First-principles data

Task: estimate the r2SCAN result for a H interstitial defect in zinc-blende CdTe (charge -1, C2v symmetry, local vibrational mode: the highest of 3, an asymmetric Cd-H-Cd stretch).
Answer: mode kinetic energy fraction on the defect H 1 and angle of the mode eigenvector to a ⟨110⟩ axis at the defect's hydrogen atom 3 deg

Q: What does r2SCAN give for a C–H defect pair (C_{O}–H_{i}) in monoclinic Ga2O3 (charge +3, at a 3-fold site of O, C1 but nearly Cs symmetry, local vibrational mode: the 3rd highest of 5, a bend or wag of H across its bond to C)?
A: The mode kinetic energy fraction on the defect H is 0.94, the mode kinetic energy fraction on the defect C is 0.03 and the normalized kinetic energy distribution (KED) weight in the mode for a neighboring O atom 1.45 Å away from the defect's C is 0.02.

Task: estimate the r2SCAN result for an Y–H defect pair (Y_{Zr}–H_{i}) in hafnium zirconium oxide HfZrO4 (Pc) (polar orthorhombic phase, Hf and Zr in alternate (001) planes, charge 0, C1 symmetry, local vibrational mode: the 2nd highest of 3, a bend or wag of H across its bond to O).
Answer: mode kinetic energy fraction on the defect H 0.90 and normalized kinetic energy distribution (KED) weight in the mode for a neighboring O atom 0.97 Å away from the defect's H 0.06

Task: estimate the r2SCAN result for a C–H defect pair (C_{P}–H_{i}) in zinc-blende InP (F-43m) (charge 0, C3v symmetry, local vibrational mode: the 2nd highest of 4, a bend or wag of H across its bond to C, 2-fold degenerate).
Answer: mode kinetic energy fraction on the defect H 0.76 and mode kinetic energy fraction on the defect C 0.23

Q: What does r2SCAN give for a C-on-Al substitution in α-Al2O3 (charge +1, C3 symmetry, local vibrational mode: the 2nd highest of 2, mostly of atoms other than the defect's C)?
A: The fraction of the mode's kinetic energy on an O atom 1.30 Å from the defect's C (largest fraction among 3 such atoms) is 0.33, the mode kinetic energy fraction on O at 1.30 Å from the defect C atom (2nd highest value among 3 such neighbors) is 0.33 and the fractional contribution to the mode's kinetic energy from the 3rd largest contributor of 3 oxygen atoms 1.30 Å from the defect's carbon is 0.33.

Task: estimate the r2SCAN result for a H interstitial defect in diamond-cubic Ge (Fd-3m) (at the measured lattice, charge -1, C3v symmetry, local vibrational mode: the 2nd highest of 2, a bend or wag of H across its bond to Ge, 2-fold degenerate) (remark: the cell may be too small).
Answer: mode kinetic energy fraction on the defect H 0.99

Task: estimate the r2SCAN result for an O–H defect pair (O_{F}–H_{i}) in calcium fluoride CaF2 (Fm-3m) (charge 0, C3v symmetry, local vibrational mode: the highest of 2, mainly a stretch of O-H).
Answer: mode kinetic energy fraction on the defect H 0.94, mode kinetic energy fraction on the defect O 0.06 and angle of the mode eigenvector to a ⟨111⟩ axis at the defect's hydrogen atom 0 deg

Task: estimate the r2SCAN result for Al on Zn's site next to interstitial O in InGaZnO4 (P2/m) (Ga and Zn ordered in rows, charge +1, C1 symmetry, local vibrational mode: the 4th highest of 4, mostly of atoms other than the defect's O and Al) (remark: may lie within the host's longitudinal optical band).
Answer: mode kinetic energy fraction on O at 1.82 Å from the defect Al atom (higher value of 2 such neighbors) 0.20, mode kinetic energy fraction on the top contributor of 4 nearby O atoms 0.09, mode kinetic energy fraction on the 2nd-largest contributor of 4 nearby O atoms 0.08, modal KE fraction (nearby O, 3rd highest value of 4) 0.07, mode kinetic energy fraction on the defect Al 0.07 and fractional contribution to the kinetic energy of the mode from one oxygen atom located 1.45 Å from the defect oxygen 0.04

Q: What does r2SCAN give for a Si–H defect pair (Si_{Zr}–H_{i}) in monoclinic ZrO2 (charge +1, C1 symmetry, local vibrational mode: the 2nd highest of 6, a bend or wag of H across its bond to O)?
A: The mode kinetic energy fraction on the defect H is 0.94 and the normalized kinetic energy distribution (KED) weight in the mode for a neighboring O atom 0.99 Å away from the defect's H is 0.03.

Task: estimate the r2SCAN result for a B interstitial defect in Si-I (charge -1, C1 but nearly Cs symmetry, local vibrational mode: the 2nd highest of 3, mainly a stretch of Si-B).
Answer: mode kinetic energy fraction on the defect B 0.66, fraction of the mode's kinetic energy on a Si atom 2.06 Å from the defect's B atom 0.14, fraction of the mode's kinetic energy on a Si atom 2.11 Å from the defect's B atom 0.07, fraction of the mode's kinetic energy on a Si atom 1.94 Å from the defect's B atom 0.06 and angle of the mode eigenvector to a ⟨111⟩ axis at the defect's boron atom 19 deg

Q: What does r2SCAN give for B on C's site next to interstitial C in 4H-SiC (P63mc) (4H polytype, charge -1, Cs symmetry, local vibrational mode: the 2nd highest of 3 found about its light atoms)?
A: The mode kinetic energy fraction on the defect C is 0.72, the squared amplitude of the normalised mass-weighted eigenvector on a Si atom 1.78 Å from the defect C, larger of 2 such values is 0.07, the lower of the kinetic energy distribution (KED) fractions for the 2 silicon atoms 1.78 Å from the defect's carbon is 0.06, the fraction of the mode's kinetic energy on a nearby C atom is 0.06 and the polar angle θ of the displacement relative to c (defect C) is 89 deg.

Task: estimate the r2SCAN result for a Si–H defect pair (Si_{Hf}–H_{i}) in monoclinic HfO2 (charge +1, C1 symmetry, local vibrational mode: the 6th highest of 6, a bend or wag of H across its bond to O) (remark: may lie within the host's longitudinal optical band).
Answer: mode kinetic energy fraction on the defect H 0.79 and normalized kinetic energy distribution (KED) weight in the mode for a neighboring O atom 0.99 Å away from the defect's H 0.12

Q: What does r2SCAN give for an Al–C defect pair (Al_{In}–C_{O}) in bixbyite In2O3 (Ia-3) (charge +2, C1 symmetry, local vibrational mode: the 4th highest of 7) (remark: the structure may be metastable in r2SCAN)?
A: The mode kinetic energy fraction on the defect Al is 0.45, the mode kinetic energy fraction on O at 1.78 Å from the defect Al atom (higher value of 2 such neighbors) is 0.28, the kinetic energy distribution (KED) fraction for the more weakly contributing of 2 O atoms located 1.78 Å from the defect Al is 0.24 and the angle of the mode eigenvector to a ⟨110⟩ axis at the defect's aluminum atom is 1 deg.

Task: estimate the r2SCAN result for interstitial H next to interstitial H in MgO (Fm-3m) (charge 0, C3v symmetry, local vibrational mode: the 3rd highest of 4, mainly a rattling of the whole H2 molecule, 2-fold degenerate) (remark: the structure may be metastable in r2SCAN; the structure changed as it relaxed).
Answer: KE(H)/KE(mode) for one of the defect's two H atoms 0.72 and fractional contribution to the mode's kinetic energy from the defect's other hydrogen atom 0.19

Q: What does r2SCAN give for a Ge–N defect pair (Ge_{Y}–N_{O}) in cubic Y2O3 (Ia-3) (charge +4, C1 symmetry, local vibrational mode: the 2nd highest of 4 found about its light atoms, an asymmetric O-N-O stretch)?
A: The fraction of the mode's kinetic energy on a nearby O atom is 0.32, the mode kinetic energy fraction on the defect N is 0.30, the normalized kinetic energy distribution (KED) weight in the mode for a neighboring O atom 1.45 Å away from the defect's N is 0.14, the normalized kinetic energy distribution (KED) weight in the mode for a neighboring O atom 1.48 Å away from the defect's N is 0.06, the fraction of the mode's kinetic energy on a Ge atom 1.89 Å from the defect's N atom is 0.06 and the angle of the mode eigenvector to a ⟨100⟩ axis at the defect's nitrogen atom is 23 deg.

Q: What does r2SCAN give for C on O's site next to Mg on Si's site in α-quartz SiO2 (P3221) (charge 0, C1 symmetry, local vibrational mode: the only one, mainly a stretch of O-C) (remark: the ground state's spin is unsure; may lie within the host's longitudinal optical band)?
A: The mode kinetic energy fraction on the defect C is 0.58, the normalized kinetic energy distribution (KED) weight in the mode for a neighboring O atom 1.37 Å away from the defect's C is 0.31, the fraction of the mode's kinetic energy on a Si atom 1.85 Å from the defect's C atom is 0.03 and the polar angle θ of the displacement relative to c (defect C) is 80 deg.

Q: What does r2SCAN give for a H interstitial defect in CuAu-type InGaAs2 (In and Ga in alternate (001) planes (the real alloy is mostly random), charge +1, Cs symmetry, local vibrational mode: the 3rd highest of 3, a bend or wag of H across its bond to As) (remark: less sure, as it changed much in a smaller cell)?
A: The mode kinetic energy fraction on the defect H is 0.94, the normalized kinetic energy distribution (KED) weight in the mode for a neighboring As atom 1.54 Å away from the defect's H is 0.03 and the polar angle θ of the displacement relative to c (defect H) is 90 deg.

Q: What does r2SCAN give for a Li–Li defect pair (Li_{Ga}–Li_{i}) in α-GaN (charge -1, Cs symmetry, local vibrational mode: the 9th highest of 9 found about its light atoms, in a phonon gap) (remark: further local modes may be missing)?
A: The fraction of the mode's kinetic energy on a Ga atom 2.55 Å from the defect's Li atom is 0.04, the fraction of the mode's kinetic energy on a Ga atom 2.33 Å from the defect's Li atom is 0.03 and the angle between the c axis and the displacement of the defect Li atom farther from its nearest N is 35 deg.

Task: estimate the r2SCAN result for C on S's site next to interstitial H in 2H-WS2 (P63/mmc) (2H polytype, at the measured lattice, charge -1, C3v symmetry, local vibrational mode: the 3rd highest of 4).
Answer: mode kinetic energy fraction on the defect C 0.87, mode kinetic energy fraction on the defect H 0.08 and polar angle θ of the displacement relative to c (defect C) 0 deg

Q: What does r2SCAN give for the O self-interstitial in rutile SnO2 (P42/mnm) (charge +1, C1 but nearly C2 symmetry, local vibrational mode: the 2nd highest of 2, in a phonon gap)?
A: The fractional contribution to the kinetic energy of the mode from one oxygen atom located 1.33 Å from the defect oxygen is 0.41, the mode kinetic energy fraction on the defect O is 0.31, the fraction of the mode's kinetic energy on a nearby O atom is 0.08, the fraction of the mode's kinetic energy on a Sn atom 2.10 Å from the defect's O atom is 0.03 and the polar angle θ of the displacement relative to c (defect O) is 86 deg.

Q: What does r2SCAN give for a B-on-As substitution in zinc-blende GaAs (F-43m) (charge 0, C3v symmetry, local vibrational mode: the 2nd highest of 2) (remark: less sure, as it changed much in a smaller cell)?
A: The mode kinetic energy fraction on the defect B is 0.80, the largest single-atom fractional contribution to the mode kinetic energy among the 3 Ga neighbors 2.08 Å away from the B of the defect is 0.04, the fraction of the mode's kinetic energy on a Ga atom 2.08 Å from the defect's B atom (2nd largest fraction among 3 such atoms) is 0.04, the kinetic energy fraction of the mode localised on the 3rd largest contributor of the 3 Ga neighbours at 2.08 Å from the defect B is 0.04 and the angle of the mode eigenvector to a ⟨111⟩ axis at the defect's boron atom is 0 deg.

Task: estimate the r2SCAN result for B on Si's site next to a vacancy of Si in zinc-blende SiGe (F-43m) (an ordered alloy, charge -1, Cs symmetry, local vibrational mode: the highest of 3, mainly a stretch of Ge-B) (remark: another spin is lower in r2SCAN).
Answer: mode kinetic energy fraction on the defect B 0.93, fraction of the mode's kinetic energy on a Ge atom 2.10 Å from the defect's B atom 0.04 and angle of the mode eigenvector to a ⟨100⟩ axis at the defect's boron atom 26 deg

Task: estimate the r2SCAN result for a C–P defect pair (C_{Si}–P_{Si}) in β-Si3N4 (P63/m) (charge -3, C1 symmetry, local vibrational mode: the 4th highest of 5 found about its light atoms, in a phonon gap) (remark: the defect has a further local mode, which wasn't calculated; further local modes may be missing; may lie within the host's longitudinal optical band).
Answer: normalized kinetic energy distribution (KED) weight in the mode for a neighboring N atom 1.68 Å away from the defect's P 0.04

Q: What does r2SCAN give for a Zr–O defect pair (Zr_{La}–O_{i}) in A-type La2O3 (charge -1, C3 but nearly C3v symmetry, local vibrational mode: the highest of 2, an asymmetric Zr-O-O stretch)?
A: The mode kinetic energy fraction on the defect O is 0.67, the fractional contribution to the kinetic energy of the mode from one oxygen atom located 2.43 Å from the defect oxygen is 0.12, the fraction of the mode's kinetic energy on a Zr atom 1.93 Å from the defect's O atom is 0.04, the fractional contribution to the kinetic energy of the mode from one oxygen atom located 3.00 Å from the defect oxygen is 0.04, the fractional contribution to the kinetic energy of the mode from one oxygen atom located 3.01 Å from the defect oxygen is 0.04 and the fraction of the mode's kinetic energy on a nearby O atom is 0.04.